Computed values

crystal, space group, case, method, DOS near E_F (about ±0.2 eV) [states/eV per atom]
Ni2B(101) slab, I4/mcm, 6.4 Å slab, vdW-DF2, 0.638
orthorhombic Ag3Sn(100) slab, -, 9.8 Å slab, PBE+D3(BJ), 0.274